Calculations on the rhodium palladium selenide Rh5PdSe8 (F222, No. 22) with DFT-PBEsol yield an electronic DOS in a window of about ±0.4 eV centered on the Fermi energy of 0.528 states/eV per atom.
Calculations on Bi substituting for Te (site 2 of 2) in W2S2SeTe (P3m1) (1 in 6) with DFT (r2SCAN) (remark: doubtful: it includes the strain energy of another functional's geometry) yield a substitutional energy of 1.21 eV.
With HISS+SOC, we obtain for a (10-10) slab of Mg-Sc-Cu compound MgScCu2 (thickness ≈ 11 Å, indices referred to the ordered cell, Pd substituted for the outermost Cu) a calculated Eg of 0.00 eV.
With DFT-PBEsol, we obtain for the (100) surface of Ru2Si (C2/m) (9.7 Å film) an electronic DOS in a window of about ±0.2 eV centered on the Fermi energy of 0.823 states/eV per atom.
With DFT (r2SCAN), we obtain for the La-Au-Li-Cu compound La8Au6LiCu (Fmm2, No. 42) an electronic DOS in a window of about ±0.4 eV centered on the Fermi energy of 0.846 states/eV per atom and a ΔE_mix vs. Pmm2 La4Au3Cu and Pmm2 La4Au3Li of -0.608 meV/atom.
With hybrid DFT (HSE06), we obtain for the (010) surface of magnesium zinc selenide MgZnSe2 (Pmc2_1, No. 26) (14.2 Å thick film) a calculated direct gap Eg,dir of 3.066 eV.
With MACE-MPA-0 (machine-learned potential), we obtain for the copper hafnium selenide Cu2HfSe3 (C2/m, No. 12) (remark: without LO-TO splitting) a top zone-centre optical mode of 213 cm⁻¹.
Calculations on the (010) surface of Au-Cu-Zn compound Au4Cu5Zn (C2/m, No. 12) (7.7 Å thick film) with HSEsol yield an electronic DOS in a window of about ±0.2 eV centered on the Fermi energy of 0.253 states/eV per atom.
With hybrid DFT (HSE06), we obtain for the (100) surface of radium magnesium fluoride Ra2MgF6 (I4/mmm, No. 139) (4.1 Å thick film) an ionisation energy of 9.30 eV.
Calculations on the (11-20) surface of potassium manganese vanadium fluoride KMnVF6 (P312, No. 149) (8.2 Å thick film) with WC yield a total magnetic moment per atom of 0.78 μB per atom.
Calculations on a neutral vacant Al site (VAl) (next to 6 Al, 4 Ir and 4 Ni) in Ir-Rh-Ni-Al compound Ir2RhNiAl4 (P4mm, No. 99) (32-site supercell) with DFT-PBEsol yield an electronic DOS in a window of about ±0.4 eV centered on the Fermi energy of 0.290 states/eV per atom.
With PET-MAD-S 1.6 (machine-learned potential), we obtain for the (100) surface of lead tin telluride PbSn2Te3 (Immm, No. 71) (9.0 Å thick film) a surface formation energy of 0.24 J/m².
Calculations on the Ni-Au compound Ni5Au4 (I4/mmm, No. 139) with EAM (force field) yield a bulk modulus B0 of 137 GPa.
Calculations on the (101) surface of Nb5Cu (P4/mmm) (12.4 Å film) with DFT (LDA) yield a work function Φ of 3.36 eV.
Calculations on Na2SnBr4 (Cmmm) with hybrid DFT (HSE06) yield a cell parameter a of 8.521 Å, a cell length b of 12.24 Å and a lattice parameter c of 4.313 Å.
Calculations on the (11-20) surface of PtPd2Ge4 (R-3m) (5.9 Å film) with hybrid DFT (HSE06) (remark: doubtful: it includes the strain energy of another functional's geometry) yield a surface formation energy of 0.94 J/m².
With DFT (r2SCAN), we obtain for the (101) surface of Y-Sn compound Y5Sn3 (I4/mcm, No. 140) (13.5 Å thick film) a mean nearest-neighbour distance of 3.111 Å, a vertical distance between the film's topmost and bottommost nuclei of 12.32 Å and a minimum interatomic distance of 3.004 Å.
With DFT (r2SCAN), we obtain for Pt2Au3 (R-3m) a cell parameter a of 2.847 Å, a lattice parameter c of 35.28 Å, a mass density of 19.73 g/cc, a mean nearest-neighbour distance of 2.847 Å and a minimum interatomic distance of 2.847 Å.
With DFT (r2SCAN), we obtain for Pb5Se2Te3 (Fmmm, No. 69) a cell parameter a of 6.407 Å, a cell length b of 6.422 Å and a lattice parameter c of 31.89 Å.
Calculations on the (010) surface of magnesium cadmium sulfide MgCdS2 (Pna2_1, No. 33) (12.2 Å thick film) with TPSS yield an electron affinity of 3.64 eV.
Calculations on a neutral vacant In site (VIn) (site 1 of 3) in indium gallium sulfide In3GaS4 (Pm, No. 6) (pure-element reservoirs, 32-atom supercell) with DFT-PBEsol yield an E_form of 3.58 eV.
With DFT (r2SCAN), we obtain for the calcium arsenide CaAs2 (P2_1/m, No. 11) a formation enthalpy of -0.87 eV/atom.
With SevenNet-l3i5 (machine-learned potential), we obtain for the Sc-Hf-Cu compound Sc3HfCu2 (P4mm, No. 99) a single-crystal elastic constant C44 of 30.87 GPa, a Voigt-Reuss-Hill Poisson ratio ν_VRH of 0.329, a longitudinal sound speed in the polycrystalline material of 4.072 km/s, an isotropic aggregate VS of 2.055 km/s and a Debye temperature (elastic) of 256.0 K.
With hybrid DFT (HSE06), we obtain for the (001) surface of strontium magnesium germanide SrMgGe (Pnma, No. 62) (8.5 Å thick film) a mean nearest-neighbour distance of 2.860 Å, a vertical distance between the film's topmost and bottommost nuclei of 7.562 Å and a minimum interatomic distance of 2.698 Å.